Computed values

| crystal | symmetry | case | method | remark | result | experiment |
|---|---|---|---|---|---|---|
| RhMnNi2Se8 | No. 12 | at 2 GPa | DFT (r2SCAN) | not the ground state | magnetic moment per atom 0.24 μB/atom | - |
| Ta5Mn | No. 65 | -3% biaxial strain in the (001) plane | SevenNet-l3i5 (machine-learned potential) | - | mean atomic volume 17.0 Å³ per atom | - |
| CdHg4Se2Te3 | No. 119 | - | SG4 | - | minimum optical phonon frequency ω_min at the Γ point (imaginary modes negative) 17.55 cm-1 | - |
| B6As5Sb | No. 6 | -2% biaxial strain in the (100) plane | GLLB-SC | - | directionally averaged hole effective mass (harmonic mean) 0.241 mₑ | - |
| NaFeO2 (sodium ferrite) | No. 13 | - | DFT (PBEsol) | - | D_calc 4.443 g/cm³; average distance from each atom to its closest neighbor 2.031 Å; a-axis lattice constant 2.963 Å; cell parameter along the b axis 6.469 Å; unit cell dimension c 5.200 Å; conventional unit cell angle β 123.8 ° | NaFeO2 (phase not stated): density 4.05 g/cm³ |
| Ta2Ti2S6TeSe | Cm | - | PET-OMAD-S (machine-learned potential) | - | minimum optical phonon frequency ω_min at the Γ point (imaginary modes negative) 84.84 cm-1 | - |
| Hf3SSe3Te2 | No. 156 | - | r²SCAN+D3(BJ) | - | ΔEf -1.41 eV per atom | - |
| BaMgAu | No. 189 | +3% uniaxial strain along [11-20] | SevenNet-0 (machine-learned potential) | doubtful: it relaxed to a cell whose proportions differ from the given one's by over 8% | mean atomic volume 30.3 Å³ per atom | - |